Calculated properties

At the r²SCAN+rVV10 level, the reaction SiH3CH3(g) + H* → SiH2CH3* + H2(g) (exchange with a surface group; the two bonds swap partners) at a surface Ge atom on hydrogen-passivated germanium (001) surface with 2×1 periodicity (2.56 nm² slab cell) (remark: not checked against measurements) shows an E_ads of the unreacted molecule (negative = bound) of -0.25 eV, a reaction energy after desorption of the gaseous product, relative to the separated reactants of -0.34 eV, an energy of reaction from isolated reactants to adsorbed products, before any product desorbs of -0.35 eV and a ΔE_des of the gaseous product of 0.02 eV.
According to r²SCAN+rVV10, the reaction N2H4(g) + H* → N2H3* + H2(g) (exchange with a surface group; the molecule's H atom bonds to the surface group's H atom, and the rest of the molecule stays on the surface) at a surface Al atom on otherwise clean AlN(11-20) (1.07 nm² cell) (remark: not checked against measurements) has a binding energy of the reactant to the surface (negative if bound) of -2.48 eV, a ΔE from infinitely separated reactants to infinitely separated products of -1.51 eV, an E(adsorbed products before desorption) − E(separated reactants) of -1.73 eV and an energy required to desorb the gaseous product of 0.22 eV.